Simulation summary

CsKPdH6 in F-43m | DFT (r2SCAN) | bulk modulus B 14 GPa
Ca2CrTaO6 in C2/m | hybrid DFT (HSE06) (remark: not the ground state) | calculated maximum bandgap in the neighbourhood of the Fermi energy 3.844 eV | calculated energy separation between the highest filled and lowest empty states 3.844 eV | largest single-site spin moment (m_max) 2.817 Bohr magnetons
La8RuIrPt2 in P2/m, neutral missing La atom (V_La) (next to 1 Ir and 2 Pt), 24-site supercell | optB88-vdW | density of states within about 0.4 eV of the Fermi energy 0.942 states/eV per atom
Li2TaO3(010) surface in C2/m, 8.8 Å thin film | hybrid DFT (HSE06) | E_vac − E_VBM 4.46 eV
TiTaNi2Si4 in Pmm2 | SCAN+rVV10 | atomic volume 13.1 A^3/atom
ZrNiAuAl in P-6m2, neutral Au-on-Al antisite (Au_Al), 32-atom supercell, referenced to the pure elements | DFT (PBEsol) | E_form 1.08 eV
beta-MgMoO4 in C2/m, Ni substituting for Mo (site 2 of 2), 1 in 4 | r2SCAN+rVV10 (remark: doubtful: it includes the strain energy of another functional's geometry) | substitutional energy 9.88 eV
Cu3Al4 in R-3m | DFT (PBEsol) | density of states within about 0.4 eV of the Fermi energy 0.319 states/eV per atom